Calculated properties

1. NiAuSn8 in C222, (010)-oriented surface, film thickness 17.1 Å: LDA surface energy 0.52 J/m²